Calculated properties

At the r2SCAN meta-GGA level, Ge2S3Se in Pm (with the lattice vectors of Hf2S3Se) shows a theoretical smallest direct gap of 0.637 eV.
At the HSE06+D3(BJ) level, Tl3Ga3SeS2Te3 in P1 (at 1 GPa) shows a theoretical smallest direct gap of 0.880 eV.